HSE06 predicts that a neutral Hf-on-Ti antisite defect ($\mathrm{Hf_{Ti}}$) (site 1 of 3) in Ti$_5$Hf$_2$C$_2$N$_5$ in C2/m, monoclinic (simulation box of 42 atoms) has a mean density of states in a window of roughly ±0.4 eV centred on E$_F$ of 0.260 states/eV per atom.

r²SCAN predicts that a neutral Cu vacancy ($\mathrm{V_{Cu}}$) in BaSr$_2$Cu in R3m, rhombohedral (supercell size: 28 atoms, reference: pure elements) has an E$_{form}$ of -0.39 eV.

GGA-PBEsol predicts that ordered Hg$_{0.8}$Zn$_{0.2}$Se$_{0.4}$Te$_{0.6}$ (11$\bar{2}$0) in R3m, rhombohedral (8.9 Å slab) has a computed lowest direct band-gap energy E$_{dir}$ of 0.759 eV.

rVV10 gives a Pt substitutional on Ni ($\mathrm{Pt_{Ni}}$) (site 1 of 2) in Ni$_6$CuGe in P$\bar{6}$m2, hexagonal (on 1 of 18 sublattice sites) (remark: doubtful: it includes the strain energy of another functional's geometry) a substitution energy E$_{sub}$ of 0.00 eV.

r²SCAN+D3(BJ) predicts that PdSeS in P3m1, trigonal has a cell volume per atom of 18.4 Å³/atom.

HSEsol gives GaSn$_2$Sb (110) in I$\bar{4}$2d, tetragonal (11.2 Å slab) (remark: doubtful: it includes the strain energy of another functional's geometry) a surface energy of 0.69 J/m^2.

HSE06 predicts that TaMo$_2$ in Fd$\bar{3}$m, cubic (remark: doubtful: it includes the strain energy of another functional's geometry) has an E$_{form}$ of 0.03 eV/atom.

HSE06 gives BaNCOI (001) in Pnma, orthorhombic (5.9 Å slab) a computed lowest direct band-gap energy E$_{dir}$ of 5.290 eV.